Simulation summary

| compound | space group | functional | remark | Zn2Sn2As3Sb–Zn2Sn2P3Sb mixing energy (C2 endmembers as reference) [meV/atom] |
|---|---|---|---|---|
| Zn4Sn4AsP5Sb2 | P1 | hybrid DFT (HSE06) | doubtful: it includes the strain energy of another functional's geometry | -0.603 |